Calculated properties

| compound | case | theory | remark | result |
|---|---|---|---|---|
| gaseous Sn(OMe) | name: methoxotin | binary-encounter-Bethe (BEB) theory on Hartree-Fock orbitals with an ωB97M-V threshold | this method missed its lab check | peak total electron-impact ionization cross section 8.79 Å² |
| gaseous MgCp | name: (cyclopentadienyl)magnesium | binary-encounter-Bethe (BEB) theory on G0W0 levels//ωB97X-D3(BJ) | this method missed its lab check | peak total electron-impact ionization cross section 15.4 Å² |
| gaseous Ir(CO)(PF3) | name: carbonyl(trifluorophosphine)iridium | binary-encounter-Bethe (BEB) theory on G0W0 levels//ωB97X-D3(BJ) | not checked against measurements | peak total electron-impact ionization cross section 16.1 Å²; electron energy at the peak of the ionization cross section 86 eV |
| gaseous BMe2(O2CH) | name: (formato)dimethylborane | binary-encounter-Bethe (BEB) theory on G0W0 levels//ωB97X-D3(BJ) | this method missed its lab check | peak total electron-impact ionization cross section 13.1 Å² |